Computed values

Compound, Space group, System, Functional, Remark, Result
reaction Al(CH3CH(CH2)CH3)3(g) + Rh(CH2CHCH2)3(g) → RhAl(s) + 3 CH3C(CH2)CH3(g) + 3 CH2CCH2(g) + 3 H2(g), -, -, r²SCAN+rVV10//rev-vdW-DF2, "this method missed its lab check, putting depositions too far uphill", "reaction energy without zero-point or thermal corrections 4.14 eV; ΔrG at 200 °C, pi = 1 bar for every gas -1.88 eV; ΔrG at 300 °C, pi = 1 bar for every gas -2.93 eV; ΔrG at 400 °C, pi = 1 bar for every gas -3.98 eV"
the gas-phase dissociative ionization e⁻ + ZrCl3(NSi2H6) → ZrCl3 + NSi2H6⁺ (rearranged) + 2 e⁻, -, -, B2GP-PLYP-D3(BJ)//ωB97X-D3(BJ), not checked against measurements, thermochemical reaction threshold ΔE(0 K) 10.56 eV
"amorphous Si₃N₄ film surface with NH₂ and NH site densities of 4.3 and 4.3 nm⁻², respectively", -, "tricarbonyl(trimethylenemethane)ruthenium adsorbed on a full inhibitor layer of benzotriazole (bound by benzotriazole + NH2* → C6H4N3* + NH3; 3.4 per nm²), 1.16 nm² cell", r²SCAN+rVV10, not checked against measurements; one patch of a glass that a learned potential made; the slab has a lower form, E_ads of the molecule (negative = bound) -0.61 eV
the reaction CH2N* → HCN* + H* on Ru(0001), -, -, optB88-vdW//rev-vdW-DF2, the same calculation in rev-vdW-DF2 missed its lab check, "ETS − EIS, with the adsorbed reactant as initial state 1.05 eV"
Si(110) slab with H atoms on the remaining surface sites, -, "gain peak (mostly the Si-H stretch of SiH bonded to Ge and two Si) in the infrared difference spectrum (after less before, reacting groups only, field normal to the surface, 20 cm-1 line width) of the step SiH4(g) → SiH3* + H* (at two bonded surface atoms (bare Ge and bare Ge)), 1.3 nm² cell", r²SCAN+rVV10, the product may have lower forms, harm. freq. 2150 cm-1
bare rutile TiO2(110), -, "ordered monolayer of the phosphonic acid C12H27O3P (R-PO(OH)2 → RPO3H* + H*, R = dodecyl, H* on a surface anion), 3.49 molecules per nm², 2 per cell", rev-vdW-DF2, "this kind of calculation missed its lab check; sensitive to the slab's thickness; such changes were mostly too negative; protons moved, so the layer isn't quite the equation's product", WF shift vs. uncoated substrate (flat-band vacuum-level step) -1.46 eV
AlTiN₂, No. 141, "Ruᵢ defect, an ordered alloy", RPBE on r²SCAN geometries, not checked against measurements, Ru defect formation energy (reference: elemental bulk Ru) 8.47 eV
TlMgY, No. 189, r2SCAN structure, GGA-PBEsol, -, "a-axis ρ₀λ figure of merit in the constant-mean-free-path approximation 156 ×10⁻¹⁶ Ω m²; (ρ₀λ)_c, constant mean free path 58.9 ×10⁻¹⁶ Ω m²; ρ·λ (constant-MFP model, with ρ taken as 3/Tr σ) 101 ×10⁻¹⁶ Ω m²"
AlTi₂N MAX phase, -, -, PBEsol + Boltzmann transport, the same calculation in r2SCAN missed its lab check, "a-axis phonon-limited resistivity at 295 K 16.0 μΩ·cm; ρph along the c axis at 295 K 21.8 μΩ·cm; average electrical resistivity over crystal directions at 295 K, phonon scattering only 17.6 μΩ·cm"
gas-phase dissociative electron attachment e⁻ + n-C3F7OCF=CF2 → n-C3F7 + CF2CFO⁻, -, parent molecule: perfluoro(propyl vinyl ether), B2GP-PLYP-D3(BJ)//ωB97X-D3(BJ), not checked against measurements, thermochemical reaction threshold ΔE(0 K) -0.02 eV
amorphous In-Ga-Zn oxide (In:Ga:Zn = 3:1:2), -, "O atom (bonded to 2 In and 2 Zn; 3.14 Å from the defect) at an O vacancy holding one H (charge +1; as H on metal; the missing O was bonded to 1 In, 1 Ga and 2 Zn; nearest metals Zn at 2.0 Å, Zn at 2.0 Å, In at 2.5 Å, Ga at 2.9 Å and Ga at 3.2 Å)", HSE06 on r²SCAN geometries, such values missed their lab check; a learned potential made the glass, ¹⁷O quadrupole coupling constant (C_Q) -1.99 MHz
InAs, F-43m, "90° Shockley partial, Burgers vector 1/6⟨112⟩, line along ⟨110⟩, glide plane (111), core structure: glide set, with the single-period reconstruction, dipole array with cores 21 Å apart", HSE06 on r²SCAN geometries, "this method missed its lab check; a filled level lies in the conduction band, which a lone core would probably empty; an electronic state is unsure", "highest occupied level relative to the bulk VBM, over both cores (bulk band gap 0.36 eV) 0.38 eV; lowest unoccupied state above the bulk valence band maximum, over both dislocation cores, for a bulk band gap of 0.36 eV 0.58 eV"
gas-phase dissociative ionization e⁻ + ZnMe(OH) → ZnMe + OH⁺ + 2 e⁻, -, -, CCSD(T)//ωB97X-D3(BJ), not checked against measurements, thermochemical reaction threshold ΔE(0 K) 17.43 eV
Ir(111) surface with a 1/4 ML (2×2) oxygen overlayer in fcc hollow sites, -, "surface Ir atom (bonded to 9 Ir, and to Al of the adsorbate; 1.3 Å below the adsorbate-free surface's top heavy atom) beside reacted AlMe2Cl (split into CH3AlCl (on Ir and O) and CH3 (on O)), coverage 0.98 per nm²", r²SCAN+rVV10, other products may be lower, minimum bond distance r_min(Ir–Ir) 2.63 Å; longest Ir–Ir bond 2.81 Å; surface–adsorbate Ir–Al bond length 2.45 Å
one Ag atom adsorbed on suspended graphene with an SW(55-77) defect, -, -, r²SCAN+rVV10, not checked against measurements; the atom heals the defect, barrier to cross the sheet from its landing position 5.48 eV
Sr-substituted rocksalt MgO (1 Sr_Mg per 16-f.u. cell), -, "stress-free, space group Im-3m, pseudocubic axes a ≤ b ≤ c", PBEsol on r²SCAN+rVV10 geometries, not checked against measurements, "average BEC of O along a -2.02 e; mean O BEC along b -2.02 e; avg. O Born effective charge (BEC, cc component) -2.02 e"
BC* dissociation into B* and C* on the Al-terminated Al₃Ti(110) surface, -, -, harmonic transition-state theory on RPBE//rev-vdW-DF2, the saddle has no imaginary mode on a rigid slab; the surface itself rearranges, log10(kf/s⁻¹) at 200 °C -9.4; log10(kf/s⁻¹) at 300 °C -5.5; log10(kf/s⁻¹) at 400 °C -2.7
AlAs (aluminium arsenide), -, "Oᵢ defect, charge -2, no free-carrier scattering, 1e20 defects/cm³", r²SCAN + T-matrix and Boltzmann transport, this method missed its lab check on dopants that give free carriers; the defect's scattering is probably a little low, phonon thermal conductivity kph at room temperature for a Casimir length of 20 nm 5.90 W m-1 K-1; phonon thermal conductivity kph at room temperature for a Casimir length of 100 nm 11.5 W m-1 K-1; phonon thermal conductivity kph at room temperature for a Casimir length of 1000 nm 21.4 W m-1 K-1
Lu₄B₃C₄, No. 2, "r2SCAN structure, axes a < b < c", r²SCAN+SOC + Boltzmann transport with a constant mean free path, not checked against measurements, "relative resistivity change in a transverse magnetic field (orbital effect, averaged over three axes, B times mean free path of 100 T nm) 1.2 %; relative resistivity change in a transverse magnetic field (orbital effect, averaged over three axes, B times mean free path of 1000 T nm) 42 %; longitudinal orbital magnetoresistance Δρ/ρ at Bℓ = 100 T nm, averaged over three axes 0.59 %; longitudinal orbital magnetoresistance Δρ/ρ at Bℓ = 1000 T nm, averaged over three axes 18 %"
near-interface H interstitial at Al₂O₃ on GaN(0001), -, "0.6 Å into the amorphous Al2O3 from interface 1, the Ga face, (0001), of GaN against Al2O3, bonded to 1 O at charge +1, bonded to 1 Al at charge -1, Fermi level at the VBM of GaN, against H2 molecules", HSE, one site in one model; not checked against measurements, ΔHf (q = 0) 2.70 eV
surface reaction CH₃CN_ads → CH₂CN_ads + H_ads on single-crystal Cu(111), -, -, rev-vdW-DF2, -, "C-H bond length in the transition state (breaking bond) 1.90 Å; transition-state imaginary-mode wavenumber with immobile slab atoms, sign dropped 620 cm-1; net adsorbate charge at the transition state from Bader analysis -0.47 e; ZPE difference between transition state and initial state -0.24 eV"
clean GaAs(001) with the c(4×4)β reconstruction, -, "reaction PH2C(CH3)3(g) → PHC(CH3)3* + H* (dissociative adsorption) at the two atoms of one dimer (bare As and bare As), the dimer is the middle one of its block, 1.28 nm² cell", r²SCAN+rVV10, this method missed its lab check on barriers, activation barrier from the adsorbed state 1.94 eV; ETS − E(separated reactants) 1.45 eV; max(Ej − Ei) over all states i and later states j of the reaction path 1.94 eV
substitutional I on one Si site 4.5 Å below the Si-terminated IrSi(011) surface, -, axes b < a < c, r²SCAN+rVV10 on rescaled rev-vdW-DF2 geometries, "the same calculation in rev-vdW-DF2 missed its lab check on pure metals; a whole plane shifted sideways, so it may depend on the slab's size", "E_sub (I from HI(g) − ½H₂(g), Si to Si(s)) 3.63 eV"
amorphous Zn2SiO4, -, "reaction Zn-O + H2O → Zn-OH + H-O of one molecule with one Zn-O bond, at one 1.93 Å bond picked for a low transition state, with the attacked Zn bonded to 4 O, and the leaving O to 1 Si and 2 Zn at angles of 107° and 117° to the bond, with the molecule beside it, before it reacts", r²SCAN+rVV10, a learned potential made the glass; other bonds change too, Zn–O distance (attacked atom to leaving atom) 1.91 Å; interatomic distance from the attacked Zn center to the O of the reacting molecule 4.16 Å; separation of the migrating hydrogen from the molecule-derived oxygen 0.98 Å; distance between the leaving O and the transferred H 3.85 Å